SrNi2Ge2 [I4/mmm], (100) surface, 4.2 Å film
functional: PBEsol
remark: doubtful: it includes the strain energy of another functional's geometry
surface energy γ: 1.12 J m-2